When an O atom (bonded to 2 In, 1 Ga and 1 Zn; 3.25 Å from the defect) at interstitial H (charge -1; as a hydroxyl; nearest metals Zn at 2.5 Å, In at 2.7 Å, Ga at 2.9 Å, In at 3.0 Å and In at 3.0 Å) in amorphous InGaZnO4 (cooled at 270 K/ps) is calculated with HSE06 on r2SCAN geometries (remark: such values missed their lab check; a learned potential made the glass; it may ionize in a larger cell; metals trap two of the electrons, and in HSE06 such forms are almost never as stable as charge +1), the ¹⁷O quadrupole coupling constant (C_Q) is -2.98 MHz.